Relaxed structures from a DFT study of the etch step CH3Cl(g) → CH3 (on 3 Ti) + Cl (on 3 Ti) (CH3Cl breaking its C-Cl bond) on bare Ti(0001)

They can include metastable forms and reference structures, such as a clean host or a free molecule. Learned potentials proposed many of the starting structures, and made any amorphous part.

A slab (CClH3Ti64, net moment 0.7 μB), relaxed in r2SCAN+rVV10 with the first 32 atoms held:
69
Lattice="11.7103 0 0 -5.8552 10.1414 0 0 0 27.5" pbc="T T F"
Ti 0 1.69 6
Ti 2.928 1.69 6
Ti 5.855 1.69 6
Ti 8.783 1.69 6
Ti -1.464 4.226 6
Ti 1.464 4.226 6
Ti 4.391 4.226 6
Ti 7.319 4.226 6
Ti -2.928 6.761 6
Ti 0 6.761 6
Ti 2.928 6.761 6
Ti 5.855 6.761 6
Ti -4.391 9.296 6
Ti -1.464 9.296 6
Ti 1.464 9.296 6
Ti 4.391 9.296 6
Ti 1.464 0.845 8.313
Ti 4.391 0.845 8.313
Ti 7.319 0.845 8.313
Ti 10.246 0.845 8.313
Ti 0 3.381 8.313
Ti 2.928 3.381 8.313
Ti 5.855 3.381 8.313
Ti 8.783 3.381 8.313
Ti -1.464 5.916 8.313
Ti 1.464 5.916 8.313
Ti 4.391 5.916 8.313
Ti 7.319 5.916 8.313
Ti -2.928 8.451 8.313
Ti 0 8.451 8.313
Ti 2.928 8.451 8.313
Ti 5.855 8.451 8.313
Ti 4.361 9.275 10.748
Ti 0.058 1.666 10.789
Ti 2.881 1.656 10.788
Ti 5.847 1.708 10.766
Ti 8.782 1.709 10.76
Ti -1.475 4.206 10.766
Ti 4.406 4.215 10.764
Ti 7.318 4.227 10.787
Ti 1.459 4.261 10.751
Ti -2.945 6.752 10.763
Ti 0.003 6.763 10.776
Ti 2.923 6.762 10.778
Ti 5.877 6.76 10.767
Ti -1.432 9.284 10.75
Ti 1.466 9.293 10.776
Ti -4.396 9.356 10.784
Ti 4.387 0.839 12.939
Ti 10.249 0.843 12.919
Ti 0.006 3.377 12.939
Ti 2.919 3.374 12.928
Ti -2.928 8.457 12.921
Ti 5.857 8.464 12.933
Ti 7.318 0.846 12.956
Ti 5.858 3.382 12.987
Ti 8.78 3.38 12.987
Ti -1.465 5.912 12.955
Ti 1.464 5.919 12.987
Ti 4.396 5.919 12.955
Ti 7.319 5.914 12.991
Ti 0.005 8.447 12.984
Ti 2.924 8.448 12.987
Ti 1.467 0.842 13.163
Cl 1.537 1.121 15.744
H 5.699 9.679 16.247
H -4.37 8.957 16.305
C -4.987 9.804 16.591
H -4.935 10.009 17.657

A slab (CClH3Ti64, net moment 0.7 μB), relaxed in r2SCAN+rVV10 with the first 32 atoms held:
69
Lattice="11.7103 0 0 -5.8552 10.1414 0 0 0 27.5" pbc="T T F"
Ti 0 1.69 6
Ti 2.928 1.69 6
Ti 5.855 1.69 6
Ti 8.783 1.69 6
Ti -1.464 4.226 6
Ti 1.464 4.226 6
Ti 4.391 4.226 6
Ti 7.319 4.226 6
Ti -2.928 6.761 6
Ti 0 6.761 6
Ti 2.928 6.761 6
Ti 5.855 6.761 6
Ti -4.391 9.296 6
Ti -1.464 9.296 6
Ti 1.464 9.296 6
Ti 4.391 9.296 6
Ti 1.464 0.845 8.313
Ti 4.391 0.845 8.313
Ti 7.319 0.845 8.313
Ti 10.246 0.845 8.313
Ti 0 3.381 8.313
Ti 2.928 3.381 8.313
Ti 5.855 3.381 8.313
Ti 8.783 3.381 8.313
Ti -1.464 5.916 8.313
Ti 1.464 5.916 8.313
Ti 4.391 5.916 8.313
Ti 7.319 5.916 8.313
Ti -2.928 8.451 8.313
Ti 0 8.451 8.313
Ti 2.928 8.451 8.313
Ti 5.855 8.451 8.313
Ti 1.46 4.262 10.748
Ti 4.362 9.272 10.748
Ti 0.054 1.664 10.779
Ti 2.876 1.653 10.791
Ti 5.841 1.706 10.765
Ti 8.78 1.71 10.762
Ti -1.477 4.206 10.768
Ti 4.405 4.215 10.757
Ti 7.323 4.226 10.787
Ti -2.946 6.754 10.764
Ti 0.003 6.764 10.78
Ti 2.923 6.76 10.775
Ti 5.879 6.754 10.769
Ti -1.43 9.284 10.751
Ti 1.464 9.29 10.774
Ti -4.402 9.358 10.786
Ti 4.381 0.844 12.942
Ti 10.25 0.842 12.916
Ti 0.009 3.369 12.931
Ti 2.924 3.38 12.92
Ti -2.933 8.461 12.922
Ti 5.851 8.456 12.937
Ti 7.312 0.845 12.954
Ti 5.855 3.384 12.982
Ti 8.78 3.377 12.992
Ti -1.467 5.911 12.957
Ti 1.464 5.919 12.988
Ti 4.39 5.914 12.955
Ti 7.323 5.91 12.993
Ti 2.918 8.446 12.983
Ti -0.001 8.452 12.989
Ti 1.456 0.845 13.162
Cl 1.652 0.607 15.74
H -0.275 1.911 16.211
H 1.242 2.855 16.385
C 0.739 1.918 16.605
H 0.77 1.672 17.662

A slab (CClH3Ti64, net moment 2.9 μB), relaxed in r2SCAN+rVV10 with the first 32 atoms held:
69
Lattice="11.7103 0 0 -5.8552 10.1414 0 0 0 27.5" pbc="T T F"
Ti 0 1.69 6
Ti 2.928 1.69 6
Ti 5.855 1.69 6
Ti 8.783 1.69 6
Ti -1.464 4.226 6
Ti 1.464 4.226 6
Ti 4.391 4.226 6
Ti 7.319 4.226 6
Ti -2.928 6.761 6
Ti 0 6.761 6
Ti 2.928 6.761 6
Ti 5.855 6.761 6
Ti -4.391 9.296 6
Ti -1.464 9.296 6
Ti 1.464 9.296 6
Ti 4.391 9.296 6
Ti 1.464 0.845 8.313
Ti 4.391 0.845 8.313
Ti 7.319 0.845 8.313
Ti 10.246 0.845 8.313
Ti 0 3.381 8.313
Ti 2.928 3.381 8.313
Ti 5.855 3.381 8.313
Ti 8.783 3.381 8.313
Ti -1.464 5.916 8.313
Ti 1.464 5.916 8.313
Ti 4.391 5.916 8.313
Ti 7.319 5.916 8.313
Ti -2.928 8.451 8.313
Ti 0 8.451 8.313
Ti 2.928 8.451 8.313
Ti 5.855 8.451 8.313
Ti 2.9 1.691 10.741
Ti 1.479 4.223 10.733
Ti 2.935 6.749 10.733
Ti 5.84 6.785 10.741
Ti -0.015 1.668 10.809
Ti 5.863 1.715 10.752
Ti 8.816 1.671 10.77
Ti 4.404 4.217 10.782
Ti 7.3 4.209 10.753
Ti -1.472 4.265 10.752
Ti -2.914 6.757 10.76
Ti -0.01 6.765 10.787
Ti -4.367 9.283 10.804
Ti -1.452 9.284 10.761
Ti 1.425 9.283 10.752
Ti 4.402 9.32 10.809
Ti 7.315 0.836 12.936
Ti 4.388 0.858 12.903
Ti -0.003 3.432 12.916
Ti 8.787 3.389 12.936
Ti 1.483 5.903 12.922
Ti 4.395 5.922 12.95
Ti 7.305 5.914 12.906
Ti 2.883 8.427 12.917
Ti 1.504 0.857 13.012
Ti 2.923 3.373 12.951
Ti 5.862 3.376 12.991
Ti -1.467 5.94 13.026
Ti -2.864 8.415 13
Ti -0.02 8.441 13.027
Ti 5.867 8.411 13.012
Ti 10.21 0.866 13.062
C -1.461 7.604 14.723
Cl -5.828 10.127 14.836
H -1.44 6.599 15.19
H -2.333 8.09 15.204
H -0.595 8.119 15.187

A slab (CClH3Ti64, net moment 2.9 μB), relaxed in r2SCAN+rVV10 with the first 32 atoms held:
69
Lattice="11.7103 0 0 -5.8552 10.1414 0 0 0 27.5" pbc="T T F"
Ti 0 1.69 6
Ti 2.928 1.69 6
Ti 5.855 1.69 6
Ti 8.783 1.69 6
Ti -1.464 4.226 6
Ti 1.464 4.226 6
Ti 4.391 4.226 6
Ti 7.319 4.226 6
Ti -2.928 6.761 6
Ti 0 6.761 6
Ti 2.928 6.761 6
Ti 5.855 6.761 6
Ti -4.391 9.296 6
Ti -1.464 9.296 6
Ti 1.464 9.296 6
Ti 4.391 9.296 6
Ti 1.464 0.845 8.313
Ti 4.391 0.845 8.313
Ti 7.319 0.845 8.313
Ti 10.246 0.845 8.313
Ti 0 3.381 8.313
Ti 2.928 3.381 8.313
Ti 5.855 3.381 8.313
Ti 8.783 3.381 8.313
Ti -1.464 5.916 8.313
Ti 1.464 5.916 8.313
Ti 4.391 5.916 8.313
Ti 7.319 5.916 8.313
Ti -2.928 8.451 8.313
Ti 0 8.451 8.313
Ti 2.928 8.451 8.313
Ti 5.855 8.451 8.313
Ti 5.853 1.688 10.741
Ti -2.949 6.763 10.749
Ti -0.01 6.759 10.728
Ti 4.371 9.287 10.733
Ti 0.055 1.676 10.788
Ti 2.916 1.683 10.816
Ti 8.785 1.707 10.754
Ti -1.456 4.202 10.755
Ti 1.463 4.235 10.755
Ti 4.369 4.214 10.762
Ti 7.327 4.231 10.778
Ti 5.871 6.744 10.764
Ti 2.939 6.786 10.763
Ti -4.379 9.348 10.809
Ti -1.453 9.291 10.796
Ti 1.484 9.293 10.762
Ti 10.251 0.841 12.911
Ti 7.311 0.852 12.939
Ti 5.843 3.381 12.945
Ti -1.466 5.911 12.92
Ti 1.461 5.941 12.914
Ti 0.052 8.417 12.938
Ti 5.831 8.454 12.917
Ti 4.441 0.868 12.994
Ti 0.004 3.383 12.982
Ti 2.883 3.397 13.003
Ti 8.792 3.382 12.973
Ti 4.383 5.902 12.952
Ti 7.318 5.911 12.979
Ti -2.937 8.392 12.992
Ti 2.946 8.465 12.983
Ti 1.46 0.892 13.141
C 1.4 2.714 14.726
Cl -2.755 10.014 14.837
H 0.577 3.333 15.139
H 2.306 3.153 15.192
H 1.28 1.756 15.263

A slab (CClH3Ti64, net moment 0.7 μB), relaxed in r2SCAN+rVV10 with the first 32 atoms held:
69
Lattice="11.7103 0 0 -5.8552 10.1414 0 0 0 25" pbc="T T F"
Ti 0 1.69 6
Ti 2.928 1.69 6
Ti 5.855 1.69 6
Ti 8.783 1.69 6
Ti -1.464 4.226 6
Ti 1.464 4.226 6
Ti 4.391 4.226 6
Ti 7.319 4.226 6
Ti -2.928 6.761 6
Ti 0 6.761 6
Ti 2.928 6.761 6
Ti 5.855 6.761 6
Ti -4.391 9.296 6
Ti -1.464 9.296 6
Ti 1.464 9.296 6
Ti 4.391 9.296 6
Ti 1.464 0.845 8.313
Ti 4.391 0.845 8.313
Ti 7.319 0.845 8.313
Ti 10.246 0.845 8.313
Ti 0 3.381 8.313
Ti 2.928 3.381 8.313
Ti 5.855 3.381 8.313
Ti 8.783 3.381 8.313
Ti -1.464 5.916 8.313
Ti 1.464 5.916 8.313
Ti 4.391 5.916 8.313
Ti 7.319 5.916 8.313
Ti -2.928 8.451 8.313
Ti 0 8.451 8.313
Ti 2.928 8.451 8.313
Ti 5.855 8.451 8.313
Ti 1.458 4.263 10.748
Ti -1.431 9.283 10.748
Ti 4.362 9.275 10.748
Ti 0.059 1.667 10.788
Ti 2.881 1.655 10.788
Ti 5.846 1.708 10.767
Ti 8.784 1.708 10.76
Ti -1.475 4.205 10.765
Ti 4.405 4.215 10.764
Ti 7.317 4.226 10.788
Ti -2.946 6.751 10.762
Ti 0.002 6.764 10.776
Ti 2.922 6.762 10.777
Ti 5.877 6.762 10.767
Ti 1.466 9.293 10.776
Ti -4.396 9.357 10.783
Ti 4.386 0.837 12.939
Ti 10.252 0.844 12.92
Ti 0.005 3.377 12.938
Ti 2.917 3.375 12.925
Ti -2.928 8.455 12.918
Ti 5.858 8.465 12.935
Ti 7.318 0.846 12.956
Ti 5.853 3.38 12.989
Ti 8.779 3.38 12.988
Ti -1.466 5.912 12.954
Ti 1.465 5.919 12.986
Ti 4.396 5.92 12.956
Ti 7.318 5.915 12.991
Ti 0.005 8.448 12.984
Ti 2.925 8.449 12.987
Ti 1.466 0.842 13.161
Cl 1.623 1.109 15.736
H -4.41 8.946 16.279
H 5.707 9.772 16.293
C -4.961 9.827 16.597
H -4.853 10.016 17.66

A slab (CClH3Ti64, net moment 0.7 μB), relaxed in r2SCAN+rVV10 with the first 32 atoms held:
69
Lattice="11.7103 0 0 -5.8552 10.1414 0 0 0 25" pbc="T T F"
Ti 0 1.69 6
Ti 2.928 1.69 6
Ti 5.855 1.69 6
Ti 8.783 1.69 6
Ti -1.464 4.226 6
Ti 1.464 4.226 6
Ti 4.391 4.226 6
Ti 7.319 4.226 6
Ti -2.928 6.761 6
Ti 0 6.761 6
Ti 2.928 6.761 6
Ti 5.855 6.761 6
Ti -4.391 9.296 6
Ti -1.464 9.296 6
Ti 1.464 9.296 6
Ti 4.391 9.296 6
Ti 1.464 0.845 8.313
Ti 4.391 0.845 8.313
Ti 7.319 0.845 8.313
Ti 10.246 0.845 8.313
Ti 0 3.381 8.313
Ti 2.928 3.381 8.313
Ti 5.855 3.381 8.313
Ti 8.783 3.381 8.313
Ti -1.464 5.916 8.313
Ti 1.464 5.916 8.313
Ti 4.391 5.916 8.313
Ti 7.319 5.916 8.313
Ti -2.928 8.451 8.313
Ti 0 8.451 8.313
Ti 2.928 8.451 8.313
Ti 5.855 8.451 8.313
Ti 1.461 4.262 10.747
Ti -1.43 9.282 10.748
Ti 4.362 9.274 10.748
Ti 2.876 1.649 10.788
Ti 0.055 1.661 10.784
Ti 5.845 1.712 10.764
Ti 8.783 1.713 10.76
Ti -1.476 4.207 10.765
Ti 4.407 4.213 10.76
Ti 7.32 4.229 10.789
Ti -2.943 6.756 10.766
Ti 0.006 6.763 10.776
Ti 2.922 6.761 10.777
Ti 5.875 6.76 10.768
Ti 1.466 9.294 10.775
Ti -4.398 9.355 10.789
Ti 4.388 0.843 12.936
Ti 10.247 0.844 12.917
Ti 0.01 3.371 12.93
Ti 2.923 3.374 12.919
Ti -2.926 8.467 12.929
Ti 5.851 8.463 12.939
Ti 7.317 0.85 12.954
Ti 5.858 3.384 12.989
Ti 8.783 3.383 12.99
Ti -1.462 5.91 12.955
Ti 1.464 5.917 12.988
Ti 4.394 5.915 12.955
Ti 7.32 5.919 12.991
Ti 0.004 8.447 12.983
Ti 2.922 8.448 12.984
Ti 1.46 0.847 13.167
Cl 1.519 0.563 15.748
H -0.063 2.257 16.255
H 1.623 2.867 16.312
C 0.95 2.064 16.598
H 0.989 1.854 17.662
